First-principles data

Task: estimate the r2SCAN+D4 result for Y2Br3 (C2/m).
Answer: average volume per atom 30.1 Å^3/atom

Task: estimate the r2SCAN+U result for RbNiO3 (P6_3/mmc, #194).
Answer: density ρ 4.24 g/cc, decomposition energy (negative if stable) 220 meV atom⁻¹ and density of states at the Fermi level 0.83 per eV per atom

Task: estimate the DFT-PBE result for ScAuSi (P-6m2, #187).
Answer: total magnetic moment per atom 0.00 μB per atom

Task: estimate the r2SCAN, from the elastic constants result for TlPbLaSe6 (I4cm).
Answer: compressional wave speed in the polycrystal 3.08 km s⁻¹, shear-wave speed in the polycrystal 1.64 km s⁻¹ and Θ_D (elastic) 174 K